Simulation summary

formula  system  functional  remark  formation energy at the most stable site (charge +1) [eV]  formation energy at the most stable site (charge -1, counting only the hydride at -1) [eV]  formation energy at the most stable site (charge -1, as a hydroxyl beside two trapped electrons) [eV]
interstitial hydrogen in low-density amorphous InGaZnO₄ (5.24 g/cm³)  EF at CBM, ½H₂ as reference state, 168-atom structure no. 3  DD-PBE0  a learned potential made the glass; not checked against measurements  -0.68  -0.28  -1.27